{"formula": "magnesium germanide (Mg3Ge2)", "sg": "P4_32_12", "case": "(100)-oriented surface, thickness t = 8.0 Å", "xc": "r²SCAN", "remark": "doubtful: it includes the strain energy of another functional's geometry", "surface energy per unit area [J/m²]": 0.63}
{"formula": "intermetallic TaPt14Cu", "sg": "P4/mmm", "case": "Al-on-Pt substitution (Al_Pt) (site 5 of 5), doped with 7.14% aluminum", "xc": "HSE12", "density of electronic states g(E) within roughly 0.4 eV on either side of the Fermi level [states/eV per atom]": 0.495}
{"formula": "intermetallic MgMnRhPt", "sg": "F-43m", "xc": "GGA-PBEsol", "net magnetic moment μ [μB/atom]": 1.06}
{"formula": "gold copper germanide (Au3Cu2Ge)", "sg": "P4/mmm", "case": "(110)-oriented surface, thickness t = 8.8 Å", "xc": "GGA-PBEsol", "E_vac − E_F [eV]": 4.99}
{"formula": "Cs2HgSnTe4", "sg": "I-42m", "xc": "r²SCAN", "E_form [eV atom⁻¹]": -0.73}
{"formula": "In2Ga2S3Se", "sg": "Cm", "case": "sheet, 2 layers", "xc": "PBEsol+D3+SOC", "remark": "doubtful", "ionisation energy [eV]": 6.01}
{"formula": "intermetallic Ta5W4Cu", "sg": "P4/mmm", "case": "(110)-oriented surface, thickness t = 4.5 Å", "xc": "r²SCAN", "calculated energy gap [eV]": 0.00}
{"formula": "yttrium gallium aluminum nitride (Y3GaAl3N7)", "sg": "Cm", "xc": "PET-MAD-S 1.6 (machine-learned potential)", "K_0 [GPa]": 148}
{"formula": "intermetallic MoAl4", "sg": "I4/m", "case": "(110)-oriented surface, thickness t = 9.3 Å", "xc": "r²SCAN+SOC", "E_vac − E_F [eV]": 4.11}
{"formula": "VMo4GeSi2", "sg": "I4/mcm", "xc": "r²SCAN", "E_form [eV atom⁻¹]": -0.36}
{"formula": "intermetallic Hf4PdCu", "sg": "P4/mmm", "xc": "r²SCAN", "density of electronic states g(E) within roughly 0.2 eV on either side of the Fermi level [states/eV per atom]": 0.630}
{"formula": "Rb2OsF2Cl4", "sg": "C2/m", "case": "neutral F interstitial, 36-atom cell", "xc": "r²SCAN", "total magnetic moment per cell [Bohr magnetons]": 9, "highest spin magnetic moment among all atomic sites [Bohr magnetons]": 1.272}